Simulation summary

Q: What does r2SCAN+rVV10 give for a neutral Ba vacancy (site 4 of 4) in Ba7Sb4O (space group C2/m) (36-atom cell, from the pure elements) (remark: doubtful: it includes the strain energy of another functional's geometry)?
A: The formation energy is 3.55 eV.

Q: What does r²SCAN give for a Ni₂PdCo(112̄0) slab (space group R3m, no. 160) (film thickness 7.7 Å)?
A: The work function is 4.45 eV.

Task: estimate the WC result for In₃NiPt₂La₃ (space group P6̄2m, no. 189).
Answer: density of states within about 0.4 eV of the Fermi level 0.699 states/eV per atom

Task: estimate the PBEsol result for Al₄InAu₃Ca₂ (space group P4̄m2, no. 115).
Answer: density of states within about 0.4 eV of the Fermi level 0.411 states/eV per atom

Q: What does HSE12s give for a (0001) film of CuPt₂ (~13 Å thick, outermost Pt replaced by Au)?
A: The calculated band gap is 0.00 eV.

Q: What does r²SCAN give for a TaAsO₅(100) slab (space group P4/n, no. 85) (film thickness 16.6 Å)?
A: The surface energy is 1.29 J/m2.

Q: What does HSE06 give for an AlRuZr(100) slab (space group Cmcm, no. 63) (film thickness 8.2 Å)?
A: The density of states within about 0.2 eV of the Fermi level is 0.412 states/eV per atom.

Task: estimate the HSE06 result for the neutral Mg vacancy (VMg) (14-fold site) in SnAg₅Mg₆ (space group C2/m, no. 12) (vs. pure elements, 24 atoms/cell) (remark: doubtful: it includes the strain energy of another functional's geometry).
Answer: formation energy 1.12 eV

Q: What does HSE06 give for Mo2P3As (space group Cm) (remark: doubtful: it includes the strain energy of another functional's geometry)?
A: The formation energy is -0.54 eV/atom.

Q: What does rev-vdW-DF2 give for the neutral Y vacancy (VY) in GaRuY (space group P6̄m2, no. 187) (36-atom host supercell)?
A: The density of states within about 0.4 eV of the Fermi level is 0.656 states/eV per atom.

Q: What does PBEsol give for a (100) film of Al₂Ir₂La (thickness ≈ 8 Å, indices referred to the ordered cell, In substituted for the outermost Al)?
A: The density of states within about 0.2 eV of the Fermi level is 0.479 states/eV per atom.

Task: estimate the r²SCAN result for Cu2GeSTe2 (space group Cm).
Answer: lattice constant a 6.966 Å, lattice constant b 12.25 Å, lattice constant c 4.167 Å, density 5.675 g/cm³, mean distance to the nearest neighbour 2.386 Å and mean distance from Te to its 4 nearest neighbours 2.571 Å

Task: estimate the PBEsol result for substitutional Hf on the Al site (HfAl) in Al₂NiO₄ (space group I4₁/amd, no. 141) (1/8 substitution).
Answer: density of states within about 0.4 eV of the Fermi level 0.397 states/eV per atom, spin polarisation near the Fermi level -99.87 %, net spin moment of the cell 7 μB and largest spin moment on one atom 1.454 μB

Q: What does LDA give for a Ga₂Zn₇Sc₃(100) slab (space group C2/m, no. 12) (film thickness 8.5 Å)?
A: The calculated band gap is 0.00 eV.

Q: What does HSEsol give for a HgCd₄S₄Te(100) slab (space group Imm2, no. 44) (film thickness 8.5 Å) (remark: doubtful: it includes the strain energy of another functional's geometry)?
A: The surface energy is 0.34 J/m2.

Q: What does HSE06 give for substitutional Hg on the Al site (HgAl) in AlLiSi₂O₆ (space group C222, no. 21) (1/4 substitution)?
A: The calculated widest gap near the Fermi level is 4.245 eV, the calculated gap between filled and empty levels is 1.176 eV, the net spin moment of the cell is 1 μB and the largest spin moment on one atom is 0.216 μB.

Q: What does HSE06 give for substitutional Li on the Pd site (LiPd) (site 2 of 3) in AgPd₄La₂Si₃ (space group P4̄m2, no. 115) (1/16 substitution)?
A: The density of states within about 0.4 eV of the Fermi level is 0.433 states/eV per atom.

Q: What does HSE06 give for MgFr₂F₄ (space group I4/mmm, no. 139)?
A: The calculated band gap is 7.37 eV.

Q: What does PBEsol+DMFT give for WTi₂Cr₂C₅ (space group R3̄m, no. 166)?
A: The largest lasting moment of a d shell in the paramagnet is 0.865 μB and the largest instantaneous moment of a d shell is 2.078 μB.

Task: estimate the r²SCAN result for Au5GaSn4 (space group P1).
Answer: lattice constant a 5.590 Å, lattice constant b 6.258 Å and lattice constant c 7.054 Å

Task: estimate the HSE06 result for a CrAg₂O₂(101̄0) slab (space group P3̄m1, no. 164) (film thickness 10.1 Å).
Answer: calculated band gap 0.00 eV

Q: What does r²SCAN give for a neutral Cd-on-Te antisite (CdTe) (site 4 of 7) in Sn₃CdPb₃Te₇ (space group P1, no. 1) (28-atom host supercell)?
A: The mean outward shift of the defect site's first shell of neighbours is -0.074 Å and the largest shift of a host atom is 0.140 Å.

Task: estimate the PBEsol result for a Cu₄As(110) slab (space group I4/m, no. 87) (film thickness 12.3 Å).
Answer: density of states within about 0.2 eV of the Fermi level 0.263 states/eV per atom

Q: What does r²SCAN give for Sc substituting for Cu in T′-La2CuO4 (space group I4/mmm) (1 in 5)?
A: The density of states within about 0.4 eV of the Fermi level is 0.091 states/eV per atom.